Computed values

| compound | symmetry | system | theory | remark | result |
|---|---|---|---|---|---|
| aluminum | Fm3̄m | interstitial O paired with W substituting for Al, supercell with 108 lattice sites | RPBE on rescaled r2SCAN geometries | not checked against measurements; may not be converged with the k-mesh; only an order of magnitude, with no vibrational entropy | equilibrium log₁₀[c_pair/(c_1 c_2)] in dilute solution at 100 °C (c_1 and c_2 for unpaired atoms, all concentrations per host atom) 1.7; equilibrium log₁₀[c_pair/(c_1 c_2)] in dilute solution at 400 °C (c_1 and c_2 for unpaired atoms, all concentrations per host atom) 1.5 |
| reaction of Si(OH)₃–GeH₃ (model compound for SiGe) with HF and the H₃O⁺ ion that cleaves the Si–Ge linkage in water | - | 3 more waters included explicitly, 1 mol dm⁻³ etchant with its components already associated, proceeds associatively | LC-ωPBE-D3(BJ)/SMD//B3LYP-D4 | this method missed its lab check | relative Gibbs energy of the pre-reactive complex (25 °C, separated reactants as zero) 21.0 kJ mol⁻¹; G(TS1) − ΣG(isolated reactants) at 25 °C (Si–F bond formation and 2 H transfers) 68.5 kJ mol⁻¹; ΔG(INT1, adduct) at 25 °C relative to separated reactants 50.4 kJ mol⁻¹; free energy of the second transition state (Si–Ge bond breaking) relative to the isolated reactants at 25 °C 96.6 kJ mol⁻¹; relative free energy of the bond-cleaved second intermediate bearing a new group on its center (25 °C, sum of isolated reactants set to zero) 85.5 kJ mol⁻¹; Gibbs free energy of the product complex relative to the separated reactants at 25 °C -87.2 kJ mol⁻¹ |
| hydroxylated monoclinic ZrO2(-111), with 4.5 bridging OH per nm² | - | surface Zr atom (bonded to 6 O; 1.9 Å below the adsorbate-free surface's top heavy atom) beside the adsorbed product of the step O-H* + (O)2Zr(NMe2)2* → (O)3Zr(NMe2)* + HNMe2 (earlier: Zr(NMe2)4 binds at O-H and loses NMe2 as HNMe2, then the grafted group loses NMe2 as HNMe2 to another O-H), coverage 0.75 per nm² | r2SCAN on r2SCAN+rVV10 geometries | the product may have lower forms | initial-state Bader charge of Zr (no core hole) 2.61 e; final-state partial charge on Zr from Bader analysis, including the charge of the core hole 2.65 e |
| (0001) surface of β-Si₃N₄ terminated by Cl (6.0 nm⁻²) and NH (6.0 nm⁻²) | - | etch step (*N)2(*NH)SiCl + HF(g) → (*N)2SiClF + *NH2 (HF breaking the Si-N back bond (to *NH)), A_cell = 1.50 nm² | HSE06-D3(BJ)//r2SCAN+rVV10 with a CCSD(T) cluster correction | not checked against measurements | ΔE_ads prior to reaction (< 0 when bound) -0.12 eV |
| yttrium segregated at the Cu(111)∥Ru(0001) coincidence interface | - | solute coverage 1 atom per 0.72 nm², 13:12 coincidence cell, 16.1° rotation, Ru strained -2.7% and -2.7% | r²SCAN | not checked against measurements; an idealized interface, with no sites tried inside the Ru; the conductor would break within itself first | surface segregation energy of the solute at the Ru fracture surface relative to a substitutional site in bulk Cu (negative = favorable) -2.29 eV |
| Zr(C₂H₄)F₃* → ZrF₃* + C₂H₄* on D0₂₃ ZrAl₃(110) (Al-terminated) | - | - | r2SCAN+rVV10//rev-vdW-DF2 | this method puts whole depositions too far uphill | reaction energy for separately adsorbed reactants and products 0.70 eV |
| surface-fluorinated monoclinic HfO₂(001) bearing 7.6 bridging fluorine atoms per square nanometer | - | N atom (bonded to N) of intact adsorbed N2O, adsorbate coverage of 0.95 per nm² | HSE06 ΔSCF on r2SCAN+rVV10 geometries | not checked against measurements; one of several forms of this termination; the surface is metastable, as it has a lower form; less sure, as electrons probably drifted into a level that the hole pulls down | N 1s core-level shift with respect to N bound to another N in gaseous N₂O -0.21 eV |
| bare AlN(10-10) | - | C atom (bonded to 3 H and N; one of 2 alike) of intact adsorbed SiH3(NMe2), coverage 1.08 per nm² | PBEsol ΔSCF on r2SCAN+rVV10 geometries | not checked against measurements; at best metastable, as a reacted form is lower | core-level C 1s binding-energy shift (relative to C bonded to 3 H and N in gaseous SiH3(NMe2)) -1.23 eV |
| reaction W(C6H6)2(g) + 15/2 O2(g) → W(s) + C6H6(g) + 6 CO2(g) + 3 H2O(g) | - | - | rev-vdW-DF2 | this method missed its lab check, putting depositions too far uphill | ΔE_el for the reaction -33.34 eV; ΔG_rxn (200 °C, each gas at 1 bar) -34.06 eV; ΔG_rxn (300 °C, each gas at 1 bar) -34.26 eV; ΔG_rxn (400 °C, each gas at 1 bar) -34.47 eV |
| amorphous Si₂₈B₆P₄O₇₅ (BPSG, 3 B : 2 P : 14 Si) | - | reaction P=O + HCl → P(Cl)-OH of one molecule with one P=O bond, at one 1.45 Å bond chosen for a low-energy saddle point, where the P under attack has 4 O neighbours and the O of the double bond has 1 P | r2SCAN+rVV10 | this method missed its lab check on reaction energies; the glass is a bond-switching model | reaction free energy (25 °C, 1 bar of each gas) 0.89 eV; reaction free energy (400 °C, 1 bar of each gas) 1.48 eV; reaction free energy (900 °C, 1 bar of each gas) 2.24 eV |
| (OH + H)/Si(100)-(2×1) with one pair on every dimer and all pairs oriented alike along the row | - | band of the bend of OH bonded to Si (mixed with the Si-O stretch of OH bonded to Si; motion of the slab's own bonds; one mode per cell) at the reacting site after the step O-H* + O-MoO2Cl* → (O)2MoO2* + HCl (earlier: MoO2Cl2 binds at O-H and loses Cl as HCl), 1.2 nm² per periodic cell | PBEsol | not checked against measurements; the product may have lower forms; rough, from few k-points | in-plane IR intensity per cell (x + y) 84 km/mol |
| a Si dangling bond (backed by three Si) near the interface of HfO2 on Si(001) | - | 0.6 Å into the Si from interface 1, the upper (001) face of Si against HfO2, total charge 0, reaction: Si-H + HF → Si-F + H2 | HISS | one path at one site in one model; an end point may not be fully relaxed; not checked against measurements | reactant-state energy measured from the neutral passivated site and a gas-phase HF molecule at infinite separation 0.20 eV; ΔE(∞), reactants and products each at infinite separation -0.66 eV |
| bixbyite yttrium oxide | - | Hf_Y-Al_Y, charge 0, spin 1/2, on the Y site with 6 O at a mean 2.28 Å and the Y site with 6 O at a mean 2.28 Å, about C1 symmetry, nucleus: Hf with 6 O at 2.00 to 2.20 Å, part of the defect, 5.19 Å from the atom with the most spin | r2SCAN on HSE06 geometries | - | atomic spin population (Voronoi partitioning) 0.004 electrons |
| amorphous indium zinc oxide with an atomic In:Zn ratio of 1:2 | - | O atom (neighbours In at 2.10 Å (which has 4 O), Zn at 2.10 Å (4 O), In at 2.14 Å (5 O), In at 2.59 Å (5 O); 2.38 Å from the defect) at an O vacancy with one H 2.4 Å away (charge 0; as H on metal; the missing O was bonded to 2 In and 1 Zn; the metals nearest to the vacant site are In at 1.8 Å, Zn at 1.8 Å, In at 2.4 Å, In at 3.1 Å and Zn at 3.7 Å) | HSE06 on r2SCAN geometries | a learned potential made the glass; this form is never the stable one in HSE06 | spin-up minus spin-down s-electron count in the atomic PAW sphere 0.006 electrons; p contribution to the atom's net spin in its projector augmented-wave (PAW) sphere 0.043 electrons |
| O vacancy with added 2 H near the interface of SiO2 on Si0.75Ge0.25(110) strained to Si | - | distance from interface 1 into the amorphous SiO₂: 0.3 Å | TASK | one site in one model; one charge is only metastable; the same calculation in HSE06 missed its lab check | 0/-1 trap level above the Si₀.₇₅Ge₀.₂₅ valence band edge 3.67 eV; 0/-2 trap level above the Si₀.₇₅Ge₀.₂₅ valence band edge 2.55 eV; -1/-2 trap level above the Si₀.₇₅Ge₀.₂₅ valence band edge 1.43 eV |
| clean (100)-oriented TiN surface | - | Al atom (in C4H10AlO; bonded to O and C, and to 2 N and 2 Ti of the surface) of the adsorbed product of the step AlMe2(OiPr) → AlMe(OiPr)* + Me*, adsorbate coverage of 0.86 per nm² | RPBE ΔSCF on r2SCAN+rVV10 geometries | its lab check passed, but had no case like this; the program warned about the relaxation's electronic state; its calibration, in a metal, may not carry over; the product may have lower forms | Al 2p3/2 BE (vs. E_F, one-point calibration to experiment) 74.06 eV |